SiO2(101) (α-cristobalite, 4.9 single silanols/nm²), band of the O-H stretch of OH bonded to Hf (the 2nd highest in wavenumber of 3 such; one mode per cell) at the reacting site before the step Hf-O-H* + Ti(OMe)4 → Hf-O-Ti(OMe)3* + MeOH (earlier: HfCl4 binds at O-H and loses Cl as HCl, then H2O replaces the grafted group's Cl with OH, releasing HCl (three times)), 1.6 nm² cell | rev-vdW-DF2 (remark: such values missed their lab check in r2SCAN+rVV10) | harmonic normal-mode frequency: 3728 cm⁻¹